Calculated properties

Crystal, Space group, Case, Theory, Remark, Result
"post-reactive complex for NbH3Cl2 + SiH4 → NbH4Cl + SiH3Cl (ligand exchange, gas phase)", -, in the singlet electronic state, ωB97X-D3(BJ), -, separation of the silicon and chlorine atoms between which the reaction forms a bond 2.08 angstrom; Si-Cl Mayer bond order (bond formed by the reaction) 1.12
amorphous In-Ga-Zn oxide (In:Ga:Zn = 1:2:1), -, "O atom (bonded to 1 In and 2 Ga; 3.17 Å from the defect) at interstitial H (charge -1; as a hydroxyl; nearest metals In at 2.6 Å, In at 2.6 Å, Ga at 2.7 Å, Ga at 2.8 Å and Ga at 3.0 Å)", LAK on r2SCAN geometries, "such values missed their lab check; a learned potential made the glass; metals trap two of the electrons, and in HSE06 such forms are almost never as stable as charge +1; includes a lasting rearrangement of the glass", electric quadrupole coupling constant C_Q of the O-17 nucleus 5.34 MHz
Al(CH3O)I–I bond-breaking step Al(CH3O)I2* → Al(CH3O)I* + I* on Al-terminated D023-ZrAl3(110), -, -, r2SCAN+rVV10//rev-vdW-DF2, this method puts whole depositions too far uphill, "reaction energy E_rxn, non-interacting separate adsorbates 0.02 eV"
"amorphous multicomponent oxide with In, Ga and Zn cations in a mole ratio of 2:3:1", -, "O atom (bonded to 2 In and 2 Zn; to 2 In and 1 Zn without the defect; 3.50 Å from the defect) at interstitial H (charge -1; as a hydroxyl; nearest metals Zn at 2.3 Å, Zn at 2.4 Å, In at 2.6 Å, Ga at 2.6 Å and Ga at 2.7 Å)", r2SCAN, "not checked against measurements; a learned potential made the glass; metals trap two of the electrons, and in HSE06 such forms are almost never as stable as charge +1; includes a lasting rearrangement of the glass; without the cell's charged background, about 0.2 eV higher per unit of positive charge; with the core hole its sign may differ", "O 1s binding energy shift in the initial-state approximation, relative to the O mean in the pristine film -0.15 eV; defect-induced initial-state shift in the O 1s binding energy of the same atom -0.02 eV"
"amorphous multicomponent oxide with In, Ga and Zn cations in a mole ratio of 2:1:3", -, "O atom (bonded to 2 In, 1 Ga and 1 Zn; 3.87 Å from the defect) at an O vacancy holding one H (charge -1; as H on metal; the missing O was bonded to 1 In, 1 Ga and 1 Zn; nearest metals Zn at 1.7 Å, Ga at 1.7 Å, In at 2.3 Å, In at 2.8 Å and Zn at 3.2 Å)", r2SCAN, "such values missed their lab check; a learned potential made the glass; it may ionize in a larger cell; metals trap two of the electrons, and in HSE06 such forms are almost never as stable as charge +1; the sign means little, as η is near 1", electric quadrupole coupling constant C_Q of the O-17 nucleus -3.88 MHz; ηQ 0.94
"α-quartz SiO2(0001) slab carrying 9.7 geminal silanols per nm², onto which 5.6 HF per nm² were placed", -, "one impact of a neutral 25 eV Ar atom, along the surface normal, aiming point 0.1 Å from the uppermost Si atom, trajectory missing O 3.1 Å above the top by 0.63 Å and H 2.6 Å above the top by 0.63 Å, 0 K slab", r2SCAN molecular dynamics, "one trajectory, not a mean", largest depth attained by Ar along the inward normal from the uppermost host atom (negative above it) -1.21 angstrom; projectile–F distance of closest approach 2.49 angstrom; projectile–H distance of closest approach 1.70 angstrom; projectile–O distance of closest approach 1.69 angstrom
beta-silicon nitride, -, "Hf_Si–V_N complex, charge +3, on the N site with 3 Si at 1.73 Å, atom: Si with 3 N at 1.67 to 1.70 Å, 2.7 Å from the defect", PBEsol ΔSCF on r2SCAN geometries, "such values missed their lab check; the frozen core may make Si's shifts 10 to 20% too large; less sure, as charge may have moved towards the hole", Si 2p core-level shift relative to the perfect crystal 2.09 eV
pristine Al(111), -, "C atom (in C5H5; bonded to H and 2 C; one of 4 alike) of the adsorbed product of the step RuCp2 → Ru(C5H5)* + C5H5*, adsorption density 0.91 nm⁻²", RPBE ΔSCF on r2SCAN+rVV10 geometries, not checked against measurements; the product may have lower forms, "vacuum-referenced C 1s binding-energy shift (work function of the adsorbate-free surface added) vs. C bonded to H, 2 C and Ru in gas-phase bis(cyclopentadienyl)ruthenium -1.91 eV"
surface reaction Mo(acac)3(ads) → Mo(acac)2(ads) + acac(ads) on Mo(110) at an initial B coverage of 24.0 nm⁻², -, "1.75 nm² cell, acac: acetylacetonate", harmonic transition-state theory on optB88-vdW//rev-vdW-DF2, "the same calculation in rev-vdW-DF2 missed its lab check on clean surfaces' barriers; the search may have missed a lower arrangement of the layer; DFT didn't follow the whole path; may be too fast, as any rise to the separated fragments isn't counted", "200 °C forward rate constant, log10(k/s⁻¹) 9.5; 300 °C forward rate constant, log10(k/s⁻¹) 10.6; 400 °C forward rate constant, log10(k/s⁻¹) 11.4; log₁₀ of the surface reaction probability per collision from the gas phase at 300 °C 0.0"
monoclinic zirconium dioxide, -, "Os_Zr center, charge +1, spin 3/2, about C1 symmetry, nucleus: Zr with 7 O at 2.04 to 2.35 Å, 3.38 Å from the atom with the most spin", HSE06, hardly checked against measurements for such a metal; the isotropic part lacks core polarization, ⁹¹Zr dipolar hyperfine term T (A∥ = a_iso + 2T) -0.66 MHz
protonolysis reaction SiH(CH3)3(g) + CH3CH2OH(g) → SiH(CH3)2(OCH2CH3)(g) + CH4(g), -, -, ωB97M-V//ωB97X-D3(BJ), -, quantum tunnelling correction factor at 100 °C from the Eckart model for the highest transition state 2.1; quantum tunnelling correction factor at 200 °C from the Eckart model for the highest transition state 1.6; quantum tunnelling correction factor at 300 °C from the Eckart model for the highest transition state 1.3; quantum tunnelling correction factor at 400 °C from the Eckart model for the highest transition state 1.2
Ti3SiC2, P63/mmc, "Ga migration by the vacancy mechanism, on Si's site, paired with a vacancy of Si", optB86b-vdW on r2SCAN geometries, not checked against measurements, impurity–vacancy binding energy (positive if attractive) -0.02 eV
ordered In0.75Al0.25As, P-43m, "Sc_Al center, atomically ordered alloy", HSE06, -, nearest-neighbor Sc-As distance (charge state 0) 2.63 angstrom; off-center displacement of Sc (charge state 0) 0.01 angstrom
diffusion of the pair of substitutional S and a vacancy on Ni sites in bulk NiAl, -, -, rev-vdW-DF2, the same calculation in r2SCAN missed its lab check, diffusion barrier 2.52 eV
a-HfO2/a-Al2O3 stack, -, O atom (bonded to 4 Hf at 2.11 to 2.59 Å; 4.5 Å from the defect's centre; 3.4 Å into the amorphous HfO2 from the other interface) at an O vacancy (charge +1; spin moment 1 μB; 4.1 Å into the amorphous HfO2 from the interface) in a stack, HSE06 ΔSCF, atoms' shifts narrowly missed their lab check; one small model of the interface; the mean of any spin-split line; includes a wider rearrangement of the stack, core-level shift (CLS) of O 1s from its mean binding energy inside the pristine (defect-free) amorphous HfO2 -0.09 eV
C-for-Si substitution in the near-interface region of the Al2O3/4H-SiC(0001) stack, -, "5.9 Å into the 4H-SiC from interface 1, the Si face, (0001), of 4H-SiC against Al2O3, at a site bonded to 4 C, Fermi level at the VBM of 4H-SiC, against graphite and Si", HSE06, one site in one model; not checked against measurements, "formation energy, charge state 0 3.80 eV"
GaN (gallium nitride), -, "Be_Ga–Mn_Ga complex, charge +1, spin 1, about Cs symmetry, nucleus: N with 1 Mn at 1.83 Å and 3 Ga at 2.02 to 2.04 Å, 1.83 Å from the atom with the most spin, mean of 2 alike", r2SCAN on HSE06 geometries, in a test radical the isotropic part was over 25% off the all-electron value, isotropic hyperfine parameter A_iso of ¹⁴N -1.32 MHz; ¹⁴N anisotropic hyperfine constant b (A∥ = a + 2b) -1.53 MHz
Ga-Zn-O in the amorphous phase (Ga:Zn at. ratio 1:1), -, "Ga atom (with a share of the trapped electrons; neighbours O at 1.88, 1.91 and 1.92 Å; nearest metal Ga at 2.54 Å; 1.66 Å from the defect) at an O vacancy (charge 0; the missing O was bonded to 2 Ga and 1 Zn; nearest metals Ga at 1.5 Å, Ga at 1.7 Å, Zn at 2.5 Å, Ga at 3.5 Å and Ga at 3.8 Å)", HSE06 on r2SCAN geometries, such values missed their lab check; a learned potential made the glass, nuclear quadrupole coupling constant C_Q of ⁷¹Ga -15.4 MHz; ηQ 0.78
4H-silicon carbide, -, "defect pair of an As-for-Si substitution and a vanadium-for-Si substitution, 4H polytype, charge 0, spin 1, on the hexagonal site of Si and the quasi-cubic site of Si, about Cs symmetry, nucleus: V with 4 C at 2.01 to 2.07 Å, part of the defect and with the most spin", DD-PBE0 on HSE06 geometries, -, net spin within the atom's Voronoi cell 1.821 electrons
"bare, distorted (100) surface of cubic TaN", -, "Ta atom (bonded to 5 Cl, and to N and 2 Ta of the surface) of intact adsorbed TaCl5, adsorption density 0.65 nm⁻²", RPBE ΔSCF on r2SCAN+rVV10 geometries, "its lab check passed, but had no case like this; the thin slab distorts; the surface is metastable, as it has a lower form; the slab is probably too thin, so it may be 0.4 eV off; less sure for a transition metal in a compound", Ta 4f7/2 binding energy shift relative to the substrate peak -0.30 eV
"tetragonal ZrO2:Mg,Mo (P42/nmc, 3.12% Mg and 3.12% Mo relative to all cations)", -, "fully relaxed Zr30MgMoO64 supercell, one special quasi-random structure", r2SCAN+rVV10, this method missed its lab check, "energy difference from the polar Pca2_1 phase, E − E(Pca2_1) 8.5 meV per formula unit"
the aqueous cleavage of the Ge-Si bond of GeH3-SiH3 (a cluster model of SiGe) by acid hydrolysis with H3O⁺, -, "3 further explicit waters, etchant at 1 mol/L, direct path with no adduct", DLPNO-CCSD(T)/CBS//B3LYP-D4 plus ωB97M-V/SMD solvation, this method missed its lab check; the change with temperature is unreliable; ωB97M-V's barriers for Ge and SiGe are far above those from measured etch rates, log10 of the reaction rate per bond in 1/s from the Eyring equation at 80 °C with 1 M etchant -20.3; log10 of the reaction rate per bond in 1/s from the Eyring equation at 160 °C with 1 M etchant -15.7
excess chlorine atom in a-TiN, -, "in one cell, at the highest saddle of the easiest endless path, with nearby atoms Ti 2.23, Ti 2.39, Ti 2.46, Ti 2.54, N 2.55, Ti 2.66, Ti 2.76 Å away, without zero-point energy", RPBE on rescaled r2SCAN geometries, "not checked against measurements; the glass itself settled at a site, which makes this unsure; a site's energy may be too low, if the glass itself settled; a most stable site has a host atom moved to another place, and a lower one may have been missed; one hop may have a higher saddle; the chain of hops may not join up in DFT; for H in metallic glasses such barriers are mostly above the measured ones; a learned potential made the glass", diffusion barrier 4.30 eV
Ru (ruthenium), P6_3/mmc, "S trapped at a vacancy, equilibrated vacancies, P_H2S = P_H2 = 1 bar, provided no compound phase forms", r2SCAN, not checked against measurements, "log₁₀ ceq (dissolved S atoms per host atom, T = 100 °C) -28.8; log₁₀ ceq (dissolved S atoms per host atom, T = 400 °C) -16.4; log₁₀ ceq (dissolved S atoms per host atom, T = 800 °C) -10.6"
θ-aluminum oxide, -, "H_i–H_i complex, charge -1, spin 1/2, about C1 symmetry, nucleus: Al with 4 O at 1.76 to 1.83 Å and 1 H at 2.00 Å, 2.0 Å from the atom with the most spin", HSE06, this charge is never the stable one, ²⁷Al CQ 5.96 MHz; quadrupolar asymmetry parameter ηQ 0.60; net spin within the atom's Voronoi cell 0.032 electrons; s-projected spin magnetization within the atom's PAW sphere 0.002 electrons; PAW-sphere p spin population of the atom 0.012 electrons; Nd↑ − Nd↓ in the atom's PAW sphere 0.013 electrons
T-phase (P42/nmc) Hf0.5Zr0.5O2 (101) film with 6 layers of metal ions and vacuum on both sides, -, "indexed on a 3.6 × 3.6 × 5.2 Å cell, Hf and Zr in alternate planes, bare, doped with 1 Y for Hf and 1 interstitial H per 45 Å² cell, dopants in the outermost cation layer", PBEsol on r2SCAN+rVV10 geometries, the same calculation in r2SCAN+rVV10 missed its lab check; the doped film is only metastable with the dopants in the middle, energy of segregation from the film centre (negative if exothermic) -2.082 eV per Y
amorphous In-Ga-Zn oxide (In:Ga:Zn = 4:1:1), -, "O atom (bonded to 2 In and 2 Ga; 2.93 Å from the defect) at an O vacancy with one H 2.6 Å away (charge -1; as H on metal; the missing O was bonded to 3 In and 1 Zn; the metals nearest to the vacant site are Ga at 1.7 Å, In at 1.7 Å, In at 2.5 Å, In at 2.9 Å and Zn at 3.2 Å)", r2SCAN, "such values missed their lab check; a learned potential made the glass; metals trap two of the electrons, and in HSE06 such forms are almost never as stable as charge +1", electric quadrupole coupling constant C_Q of the O-17 nucleus 3.41 MHz; ηQ 0.67
AlN (aluminum nitride), -, "Os_Al center, total magnetic moment 3 μB for q = -2 and 2 μB for q = -3", DD-r2SCAN, -, trap level Et − Ev (-2/-3) 5.87 eV; trap depth Ec − Et (-2/-3) 0.77 eV
Al3V (vanadium trialuminide), I4/mmm, "N_i–v_Al complex, D0_22 phase, vacant Al 4d site", LAK + defect scattering theory, "not checked against measurements; only the initial slope, as a whole at.% may add far less", Tr(Δρ0)/(3c) (c → 0) 147 μΩ cm per at.%
rhombohedral perovskite LAO, -, Be_La center, DD-RSH-CAM, r2SCAN misplaces the host's 4f levels; a charge may not be stable; the host's gap may be too wide; this method missed its lab check, trap level Et − Ev (0/-1) 1.45 eV; trap depth Ec − Et (0/-1) 4.97 eV
H interstitial at the coincidence-site interface between θ-CuAl2(001) (Al-terminated) and WC-type TaN(0001) (N-terminated), -, "most stable interstitial site, 1.08 nm² per solute atom, 3:15 coincidence of surface unit cells, 15° in-plane rotation, strain in TaN of 0.1% and -3.7%", r2SCAN, "not checked against measurements; an idealized interface, with no sites tried inside the TaN", energy of the segregated solute minus that of the solute at an interstitial site in bulk CuAl2 -0.54 eV
amorphous Ta2O5 with 4.7 OH per nm², -, "Cl atom (bonded to Mo; accepting an H bond from O; Cl-Mo 2.42 Å) of intact adsorbed MoO2Cl2, coverage 0.79 per nm²", HSE06 ΔSCF on r2SCAN+rVV10 geometries, "its lab check passed, but had no case like this; one small patch, and a learned potential made the glass; the surface is metastable, as it has a lower form", "Cl 2p3/2 core-level binding energy (CLBE, from the surface's pre-adsorption vacuum level, aligned to one measured peak) 202.89 eV"